Q: What does DFT (r2SCAN) give for PdCuNiSn2 (space group P3m1)?
A: The DOS within ~0.2 eV of E_F is 0.322 states/eV per atom.

Q: What does DFT-PBEsol give for Mo3Sn (space group Pm-3n) (with the lattice vectors of Mo3Al)?
A: The DOS within ~0.2 eV of E_F is 0.546 states/eV per atom.